compound & symmetry & theory & result \\
\hline
CaCd$_{2}$ZnTe$_{4}$ & #160 & LDA & lowest optical phonon at the zone centre (negative if imaginary) 10.72 cm⁻¹ \\
RbMgAgTe$_{2}$ & #119 & PBEsol & lowest optical phonon at the zone centre (negative if imaginary) 47.86 cm⁻¹; mean electronic relative permittivity 6.357; mean lattice thermal conductivity at 300 K 0.634 W/(m K); lattice thermal conductivity across the c axis at 300 K 0.777 W/(m K); lattice thermal conductivity along the c axis at 300 K 0.347 W/(m K); mean lattice thermal conductivity at 300 K with a single isotope of each element 0.645 W/(m K) \\